Calculated properties

stibnite Sb2S3 in Pnma, No. 62, Ar_{i}
functional: HSE06
remark: this charge state isn't settled
shortest Ar–S bond length, q = 0: 2.93 Å
shortest Ar–S bond length, q = -2: 2.95 Å